DFT results

SnS [Cmcm], (010) surface, ending in Sn over S, from the bulk band edges by r²SCAN+rVV10 → electron affinity 4.0 eV [experimental value: SnS (Pnma): electron affinity 3.65 eV (single crystal, 300 K, XPS and IPES)]
β-Ga<sub>2</sub>O<sub>3</sub> [C2/m], oxygen-site carbon adjacent to gallium-site iron by PBE0 (remark: the host may rearrange around C_O–Fe_Ga(+6); C_O–Fe_Ga(+6) may not be converged; C_O(+5) may not be converged) → binding energy (positive if they attract) (C_O(+5) + Fe_Ga(+1) → C_O–Fe_Ga(+6)) 2.22 eV
SrRuO<sub>3</sub> (20-1) [Cm], Sr-terminated, with O beneath, from the bulk band edges by HSE06 → electron affinity 1.9 eV
InGaS<sub>3</sub> [Cmc2<sub>1</sub>], vacancy on the gallium sublattice by r²SCAN+rVV10 with HSE06 band edges (remark: further charges may be stable) → emission width at 300 K (electron capture at charge 0) 0.37 eV
monoclinic HfO2 [P21/c], Lu on Hf's site next to interstitial Li by HSE06 (remark: some electrons of Lu_Hf–Li_i(-1) may be the host's own) → binding energy (positive if they attract) (Lu_Hf(-1) + Li_i(0) → Lu_Hf–Li_i(-1)) 0.15 eV
Ca<sub>2</sub>SbF (001) [Cmce], terminated by half a layer of Ca, with F beneath, from the bulk band edges by r²SCAN+rVV10 → electron affinity 0.7 eV
AlN, nitrogen-site carbon adjacent to aluminum-site magnesium by HSE06 (remark: C_N–Mg_Al(+5) can rearrange into a lower defect; C_N–Mg_Al(+5) may not be converged; shallow levels aren't counted) → highest stable charge 5 e
ScAuGe [P63mc], (10-10) surface, ending in AuGe over 2 Sc by r2SCAN → surface energy 1.6 J/m2
La<sub>2</sub>BiCuS<sub>5</sub> (101) [Pnma], LaS-terminated, with Bi beneath by r2SCAN → tensile surface stress averaged over directions -0.8 N/m
Mn<sub>3</sub>ZnN antiperovskite, Mn_Zn–Zn_Mn double antisite, charge: 0 by r2SCAN → energy to exchange two nearby atoms 1.77 eV
YZn5 [P6/mmm], (0001) surface, ending in YZn2 over 3 Zn by r2SCAN → work function 4.3 eV
La<sub>5</sub>O<sub>2</sub>NS<sub>4</sub> [C2/m], interstitial hydrogen by HSE06 → transition level above valence band (+1/-1) 1.81 eV, transition level below conduction band (+1/-1) 0.46 eV